compound & system & method & remark & result \\
\hline
adsorbate-free W(110) & N atom (bonded to 2 C and Zr) of intact adsorbed ZrCp(NMe2)3, coverage 0.88 per nm² & r2SCAN ΔSCF on r2SCAN+rVV10 geometries & not checked against measurements; partly dissociated, with a bond stretched by over 18%; the hole is probably overscreened in this small cell; a charge-transfer final state, so the main line may lie higher & core-level N 1s binding-energy shift (relative to N bonded to 2 C and Zr in gaseous ZrCp(NMe2)3, a mean over 3 such atoms, after adding the adsorbate-free surface's work function) 0.13 eV; final-state (screening) part of the N 1s shift (relative to N bonded to 2 C and Zr in gaseous ZrCp(NMe2)3, a mean over 3 such atoms, after adding the adsorbate-free surface's work function) -1.64 eV \\
bare CoSi2(111), ending in a Si-Co-Si trilayer & N atom (in C8H24N4Ta; bonded to 2 C and Ta, and to Si of the surface) of reacted Ta(NMe2)5 (split into C8H24N4Ta (on Co and Si) and C2H6N (on Si)), coverage 0.91 per nm² & RPBE ΔSCF on r2SCAN+rVV10 geometries & not checked against measurements; other products may be lower & core-level N 1s binding-energy shift (relative to N bonded to 2 C and Ta in gaseous Ta(NMe2)5, a mean over 5 such atoms, after adding the adsorbate-free surface's work function) 1.00 eV \\
pseudomorphic Al0.25Ga0.75N on GaN(0001) & N atom (bonded to 4 Ga at 1.95 to 2.08 Å; 3.0 Å from the defect's centre; 6.2 Å into the GaN from the interface at the N face (000-1) of GaN) at an N vacancy (charge -1; 6.2 Å into the GaN from the interface at the N face (000-1) of GaN) in a stack & HSE06 ΔSCF & atoms' shifts narrowly missed their lab check; one small model of the interface; the alloy is an ordered stand-in & N 1s core-level shift (CLS) from the mean binding energy inside the GaN in the absence of the defect -0.42 eV \\
adsorbate-free Si(100) with buckled Si-Si dimers in a p(2×2) arrangement & N atom (in C8H21N2Si; bonded to H, C and Si) of reacted SiH2(NHtBu)2 (split into C8H21N2Si (on Si) and H (on Si)), coverage 0.42 per nm² & HSE06 ΔSCF on r2SCAN+rVV10 geometries & not checked against measurements; other products may be lower & core-level N 1s binding-energy shift (relative to N bonded to H, C and Si in gaseous SiH2(NHtBu)2) 0.30 eV \\
HfO$_{2}$(001) (monoclinic, hydroxylated, bridging OH at 7.6 nm⁻²) & N atom (in C12H29N3Ta; bonded to C and Ta) of the adsorbed product of the step O-H* + Ta(NtBu)(NEt2)3 → O-Ta(NtBu)(NEt2)2* + HNEt2, coverage 0.95 per nm² & r2SCAN ΔSCF on r2SCAN+rVV10 geometries & not checked against measurements; the product may have lower forms & core-level N 1s binding-energy shift (relative to N bonded to C and Ta in gaseous Ta(NtBu)(NEt2)3) -0.17 eV; initial-state part of the N 1s shift (relative to N bonded to C and Ta in gaseous Ta(NtBu)(NEt2)3) 0.70 eV; final-state (screening) part of the N 1s shift (relative to N bonded to C and Ta in gaseous Ta(NtBu)(NEt2)3) -0.87 eV \\
adsorbate-free Pd(111) & N atom (in C6H18N3Ti; bonded to 2 C and Ti) of the adsorbed product of the step Ti(NMe2)4 → Ti(NMe2)3* + NMe2*, coverage 0.95 per nm² & r2SCAN ΔSCF on r2SCAN+rVV10 geometries & not checked against measurements; the product may have lower forms & N 1s BE shift vs. N bonded to 2 C and Ti in Ti(NMe2)4(g) (adsorbate-free surface WF added) 0.21 eV; initial-state part of the N 1s shift (relative to N bonded to 2 C and Ti in gaseous Ti(NMe2)4, after adding the adsorbate-free surface's work function) 2.07 eV; final-state (screening) part of the N 1s shift (relative to N bonded to 2 C and Ti in gaseous Ti(NMe2)4, after adding the adsorbate-free surface's work function) -1.86 eV \\
Si$_{3}$N$_{4}$ on polar GaN surfaces & N atom (bonded to 3 Si at 1.71 to 1.78 Å; 4.8 Å from the defect's centre; 5.3 Å into the amorphous Si3N4 from the interface at the N face (000-1) of GaN) at an N vacancy (charge 0; spin moment 1 μB; 5.1 Å into the amorphous Si3N4 from the interface at the Ga face (0001) of GaN) in a stack & r2SCAN ΔSCF on HSE06 geometries & atoms' shifts narrowly missed their lab check; one small model of the interface; the mean of any spin-split line; includes a wider rearrangement of the stack; atoms move off their sites; a lower structure may be missing; includes this model's interface dipole & N 1s core-level shift (CLS) from the mean binding energy inside the GaN in the absence of the defect -0.12 eV \\
TiN(111) slab capped by a complete O plane in place of the next N plane, with one O–H bond per three capping O atoms & N atom (in C11H24HfN3, which has no bond to the surface; bonded to H, 2 C and Hf; donating 2 H bonds to O) of reacted HfCp(NMe2)3 (turned into C11H24HfN3 (with H from the slab, with no bond to the surface)), coverage 0.62 per nm² & r2SCAN ΔSCF on r2SCAN+rVV10 geometries & not checked against measurements; an idealized termination; other products may be lower; the hole is probably overscreened in this small cell; a charge-transfer final state, so the main line may lie higher & core-level N 1s binding-energy shift (relative to N bonded to 2 C and Hf in gaseous HfCp(NMe2)3, a mean over 3 such atoms, after adding the adsorbate-free surface's work function) 2.14 eV; final-state (screening) part of the N 1s shift (relative to N bonded to 2 C and Hf in gaseous HfCp(NMe2)3, a mean over 3 such atoms, after adding the adsorbate-free surface's work function) -0.99 eV \\